Compound	Symmetry	Functional	Remark	Energy difference ΔE with respect to the fluorite structure [meV per atom]
titanium(II) hydride	P42/mnm, #136	rSCAN	doubtful: it includes the strain energy of another functional's geometry	214.3